H-decorated V_O near the interface between the (100) face of orthorhombic Hf₀.₅Zr₀.₅O₂ and amorphous SiO₂, 3.0 Å into the orthorhombic Hf0.5Zr0.5O2 from interface 1 by HISS (remark: one site in one model; a metastable level in HSE06; the passivant doesn't stay bonded at the defect; a nearby site is lower; a lower state of another sort isn't counted; the same calculation in HSE06 missed its lab check) => position of the +2/+1 level above the valence-band top of orthorhombic Hf₀.₅Zr₀.₅O₂ 1.90 eV